{"formula": "(311) rhodium surface", "case": "8.0 Å film", "xc": "PBEsol", "surface energy [J/m2]": 2.86}
{"formula": "TiVO4", "sg": "P-421m", "case": "(100) surface, 4.6 Å film", "xc": "vdW-DF-cx", "remark": "doubtful: it includes the strain energy of another functional's geometry", "surface energy [J/m2]": 1.13}
{"formula": "(110) beta-cobalt surface", "case": "9.8 Å film", "xc": "SevenNet-0 (machine-learned potential)", "surface energy [J/m2]": 2.21, "measured": "Co (Fm-3m): mean surface energy = 1.95 J/m² (solid-vapour, near melting point)"}
{"formula": "(001) europium sulfide surface", "sg": "Fm-3m", "case": "5.7 Å film", "xc": "PBEsol", "surface energy [J/m2]": 0.59}
{"formula": "(110) sodium chloride surface", "case": "15.8 Å film", "xc": "PBEsol", "surface energy [J/m2]": 0.35, "measured": "NaCl (Fm-3m): surface energy = 0.3 J/m² (experimental)"}
{"formula": "(001) ordered Hf0.5Zr0.5O2 surface", "sg": "P21", "case": "10.5 Å film", "xc": "AM05", "surface energy [J/m2]": 2.57}
{"formula": "w-BN", "sg": "P63mc", "case": "(10-10) surface, 6.6 Å film", "xc": "PBEsol", "remark": "doubtful: it includes the strain energy of another functional's geometry", "surface energy [J/m2]": 0.85}
{"formula": "(100) Pb3CdTe4 surface", "sg": "C2/m", "case": "14.6 Å film", "xc": "PBEsol", "surface energy [J/m2]": 0.41}
{"formula": "(010) orthorhombic indium monosulfide surface", "sg": "Pnnm", "case": "21.3 Å film", "xc": "r2SCAN+rVV10", "remark": "doubtful: it includes the strain energy of another functional's geometry", "surface energy [J/m2]": 1.02}
{"formula": "(11-20) MgPbSeTe surface", "sg": "R3m", "case": "4.3 Å film", "xc": "LDA", "remark": "doubtful: it includes the strain energy of another functional's geometry", "surface energy [J/m2]": 0.33}
{"formula": "(010) Mg5ZnO6 surface", "sg": "Cmmm", "case": "6.3 Å film", "xc": "PBEsol", "surface energy [J/m2]": 1.00}
{"formula": "(110) titanium nitride surface", "case": "5.9 Å film", "xc": "PBE", "remark": "doubtful: it includes the strain energy of another functional's geometry", "surface energy [J/m2]": 2.70}
{"formula": "(110) WAs surface", "sg": "I41md", "case": "3.5 Å film", "xc": "AM05", "remark": "doubtful: it includes the strain energy of another functional's geometry", "surface energy [J/m2]": 1.57}
{"formula": "(010) ordered Ga0.4Al0.6 surface", "sg": "C2/m", "case": "7.4 Å film", "xc": "SevenNet-l3i5 (machine-learned potential)", "surface energy [J/m2]": 0.56}
{"formula": "(10-10) NiMoP2 surface", "sg": "P63/mmc", "case": "14.5 Å film", "xc": "r2SCAN", "remark": "doubtful: it includes the strain energy of another functional's geometry", "surface energy [J/m2]": 1.80}
{"formula": "Si2CGe", "sg": "I-42d", "case": "(110) surface, 5.3 Å film", "xc": "SevenNet-0 (machine-learned potential)", "surface energy [J/m2]": 0.85}
{"formula": "(100) alpha-cristobalite-like carbon dioxide surface", "case": "6.1 Å film", "xc": "PET-OMat-S (machine-learned potential)", "surface energy [J/m2]": -0.68}
{"formula": "(001) silver carbonate surface", "sg": "P21/m", "case": "5.0 Å film", "xc": "RPBE", "remark": "doubtful: it includes the strain energy of another functional's geometry", "surface energy [J/m2]": 0.32}
{"formula": "(0001) potassium phosphide surface", "sg": "P63/mmc", "case": "5.1 Å film", "xc": "PET-OMat-S (machine-learned potential)", "surface energy [J/m2]": 0.20}
{"formula": "Co2NiSi6", "sg": "I4/mmm", "case": "(100) surface, 3.8 Å film", "xc": "PBE", "surface energy [J/m2]": 1.50}
{"formula": "(0001) corundum-type gallium oxide surface", "case": "13.5 Å film", "xc": "rev-vdW-DF2", "remark": "doubtful: it includes the strain energy of another functional's geometry", "surface energy [J/m2]": 1.29}
{"formula": "(110) CuAl3 surface", "sg": "P4/mmm", "case": "3.9 Å film", "xc": "SevenNet-0 (machine-learned potential)", "surface energy [J/m2]": 0.89}
{"formula": "(100) CaAg surface", "sg": "Cmcm", "case": "6.2 Å film", "xc": "PBE+D3(BJ)", "surface energy [J/m2]": 0.94}
{"formula": "(100) RuNi7Si4 surface", "sg": "C2/m", "case": "15.2 Å film", "xc": "PBE", "remark": "doubtful: it includes the strain energy of another functional's geometry", "surface energy [J/m2]": 1.86}